Calculated properties

According to r2SCAN+rVV10, CoNi7SiGe7 (Cm) (+2.25% biaxial strain in (100), no Poisson relaxation) (remark: doubtful: the average over energy may be far from the value at the Fermi level itself, and can even change the other way) has a density of states within about 0.4 eV of the Fermi energy of 0.326 states/eV per atom.
According to rev-vdW-DF2, PbSi3C2Ge2 (P3m1) has a density of states within about 0.4 eV of the Fermi energy of 0.256 states/eV per atom.
At the GGA-PBE level, LiPb (Amm2) shows a density of states within about 0.4 eV of the Fermi energy of 0.376 states/eV per atom.
According to rVV10, Zr2Co21B6 (Fm-3m) has a density of states within about 0.4 eV of the Fermi energy of 1.084 states/eV per atom, a spin polarisation near the Fermi level of -43.37 % and a largest local magnetic moment (spin contribution) of 1.603 μB.
At the GGA-PBE level, Ta3Hf4ZrSi8 (Pmm2) shows a density of states within about 0.4 eV of the Fermi energy of 0.521 states/eV per atom.
According to GGA-PBEsol, Ba2LaAg3O7 (Pmmm) has a density of states within about 0.4 eV of the Fermi energy of 0.233 states/eV per atom.
At the RPBE+D3 level, InB5N6 (P3m1) shows a density of states within about 0.4 eV of the Fermi energy of 0.139 states/eV per atom.
According to r²SCAN, Hf3Nb2O10 (I4/mmm) has a density of states within about 0.4 eV of the Fermi energy of 0.544 states/eV per atom.
At the GGA-PBE level, MgCd2Mn3Te6 (P4/mmm) shows a density of states within about 0.4 eV of the Fermi energy of 0.349 states/eV per atom, a spin polarisation near the Fermi level of 3.27 % and a largest local magnetic moment (spin contribution) of 4.338 μB.
At the SCAN level, ordered Ta0.5Nb0.5Si2 (P2) shows a density of states within about 0.4 eV of the Fermi energy of 0.293 states/eV per atom.
According to WC, Sn (Imma) has a density of states within about 0.4 eV of the Fermi energy of 0.468 states/eV per atom.
According to GGA-PBEsol, W3SO12 (Pmmm) has a density of states within about 0.4 eV of the Fermi energy of 0.213 states/eV per atom.
At the GGA-PBEsol level, FePt3 (P4/mmm) (uniaxial strain ∥ [001]: -1.6%) shows a density of states within about 0.4 eV of the Fermi energy of 0.938 states/eV per atom, a largest local magnetic moment (spin contribution) of 3.221 μB, a strain energy of 2.277 meV per atom and a uniaxial stress (+ tensile, − compressive) of -3.023 GPa. Experiment gives unstrained FePt3 (Pm-3m) an ordered moment of 3.3 μB (for Fe).
At the r²SCAN level, Fe2IrNi3B6 (Amm2) shows a density of states within about 0.4 eV of the Fermi energy of 0.287 states/eV per atom, a spin polarisation near the Fermi level of -3.59 % and a largest local magnetic moment (spin contribution) of 1.795 μB.
According to DFT-LDA, SnReS2Te2 (Pmn2_1) has a density of states within about 0.4 eV of the Fermi energy of 0.540 states/eV per atom.
According to GGA-PBE, NaTi4BiO8 (R3m) has a density of states within about 0.4 eV of the Fermi energy of 0.386 states/eV per atom, a spin polarisation near the Fermi level of 16.24 % and a largest local magnetic moment (spin contribution) of 0.514 μB.
According to GGA-PBE, Sc2Pt3Si2 (Pbam) (+2.25% biaxial strain in the (010) plane, other dimensions held) has a density of states within about 0.4 eV of the Fermi energy of 0.276 states/eV per atom, a strain energy of 18.08 meV per atom and an average in-plane stress (σxx + σyy)/2 (tensile > 0) of 7.470 GPa.
At the rSCAN level, NiAsSe (P2_13) (pressure: 16 GPa) shows a density of states within about 0.4 eV of the Fermi energy of 0.426 states/eV per atom.
At the SCAN level, Pb3Ge13 (P3m1) shows a density of states within about 0.4 eV of the Fermi energy of 0.169 states/eV per atom.
According to GGA-PBEsol, TiSn3S4Se4 (C2/m) has a density of states within about 0.4 eV of the Fermi energy of 0.318 states/eV per atom.
At the GGA-PBEsol level, Au2O3I (R-3m) (remark: doubtful) shows a density of states within about 0.4 eV of the Fermi energy of 0.743 states/eV per atom.
At the DFT-LDA level, HfTi5N6 (P2/m) (-2.4% biaxial strain parallel to (001)) shows a density of states within about 0.4 eV of the Fermi energy of 0.375 states/eV per atom.
According to PW91, Ti (P6/mmm) has a density of states within about 0.4 eV of the Fermi energy of 1.130 states/eV per atom.
At the GGA-PBEsol level, PbSi5C3Ge3 (P3m1) (remark: doubtful) shows a density of states within about 0.4 eV of the Fermi energy of 0.271 states/eV per atom.